{"compound": "Zr5CSb3", "space_group": "P63/mcm", "system": "r2SCAN structure", "method": "LAK + Boltzmann transport with a constant mean free path", "remark": "not checked against measurements", "transverse orbital magnetoresistance Δρ/ρ at Bλ = 100 T nm (averaged over three axes) [%]": 5.0, "transverse orbital magnetoresistance Δρ/ρ at Bλ = 1000 T nm (averaged over three axes) [%]": 110, "ordinary (orbital) longitudinal magnetoresistance averaged over three axes at a field–mean-free-path product of 100 T nm [%]": 2.8, "ordinary (orbital) longitudinal magnetoresistance averaged over three axes at a field–mean-free-path product of 1000 T nm [%]": 41}